TiNbPdCu [P4mm] by r²SCAN -> ΔH_f -0.26 eV/atom
InAlS₂ [C2/m] by r²SCAN+rVV10 -> elastic stiffness constant C11 41.0 GPa, elastic stiffness constant C12 20.4 GPa, elastic stiffness constant C13 10.5 GPa, elastic stiffness constant C22 102 GPa, elastic stiffness constant C23 14.4 GPa, elastic stiffness constant C33 78.2 GPa
Na₃CeHo₂S₆ [C2/m] by r²SCAN -> total magnetization excluding the 4f moments of holmium 0.00 μB per formula unit
Fr₃Rb₅H₈ [R3̄m] by HSE06 -> calculated min. direct gap 2.98 eV, calculated SOC-corrected band gap 2.96 eV, calculated direct band gap with SOC 2.96 eV
Y₈Mg₂In [C2/m] by r²SCAN (remark: metallic, and in good metals electrons carry most of the heat) -> K/μ 1.57, P-wave velocity V_P 4.30 km s⁻¹, shear sound velocity 2.53 km s⁻¹, Debye sound velocity v_D 2.80 km s⁻¹, Debye temperature 269 K, minimum lattice thermal conductivity 0.54 W/(m K)
CsLiB₂Cl₈ [R3̄] by r²SCAN + spin-orbit coupling -> bandgap (r2SCAN, SOC included) 6.68 eV
SrPt₈P₂ [C2/m] by r²SCAN (remark: metallic, and in good metals electrons carry most of the heat) -> K/μ 3.29, P-wave velocity V_P 4.12 km s⁻¹, shear sound velocity 1.92 km s⁻¹, Debye sound velocity v_D 2.16 km s⁻¹, Debye temperature 253 K, minimum lattice thermal conductivity 0.69 W/(m K)
V₆O₅F₁₉ [P1] by r²SCAN+U+rVV10 shifted to the HSE06 gap -> refractive index at 589 nm in a direction 45° from the b axis 1.84, n(589 nm, E ⊥ ab) 1.90, 589 nm refractive index along an indicatrix axis inclined at 44° to a 1.93
Nb₁₂Sn₃Ge [Pmmm] by r²SCAN -> mean atomic volume 18.2 Å³ per atom
IrIn₆Sb₂ [P6̄2m] by r²SCAN+rVV10 -> elastic stiffness constant C11 78.5 GPa, elastic stiffness constant C12 76.7 GPa, elastic stiffness constant C13 47.1 GPa, elastic stiffness constant C33 94.2 GPa, elastic stiffness constant C44 21.8 GPa
RhCmO₃ [Pnma] by r²SCAN -> average QTAIM charge of Rh 1.31 e, average Bader charge of Cm 2.13 e, average QTAIM charge of O -1.14 e
Sr4AsSe2I [P2/m] by r²SCAN+rVV10 -> m_e* (DOS) 0.51 mₑ, effective density of states for electrons at T = 300 K 9.1e+18 per cm³, ΔE to next CB 1.09 eV, hole eff. mass 0.66 mₑ, m_h* (DOS) 1.0 mₑ, N_v at 300 K 2.6e+19 per cm³